Computed values

Crystal & Case & Theory & Ga–F separation for the bond that undergoes scission in the reaction [angstrom] & Ga-F Mayer bond order (bond broken by the reaction) & Ga–C separation for the bond that undergoes scission in the reaction [angstrom] & Ga-C Mayer bond order (bond broken by the reaction) & Separation of the gallium and carbon atoms between which the reaction forms a bond [angstrom] & Mayer bond order of the Ga–C bond formed in the reaction \\
\hline
post-reaction complex of the ligand exchange GaF$_{3}$ + Ga(CH$_{3}$)$_{3}$ → Ga(CH$_{3}$)F$_{2}$ + Ga(CH$_{3}$)$_{2}$F in the gas phase & singlet & ωB97X-D3(BJ) & 1.91 & 0.54 & 4.48 & 0.00 & 1.93 & 1.12 \\